DFT results

complex of one oxygen vacancy and 2 hydrogen atoms near the a-Al₂O₃/a-SiO₂ interface, 1.2 Å into the a-Al₂O₃ from interface 1 by DFT-r2SCAN (remark: one site in one model; a nearby site is lower; a lower state of another sort isn't counted; the same calculation in HSE06 missed its lab check) => transition level above valence band of amorphous Al2O3 (+2/0) 2.23 eV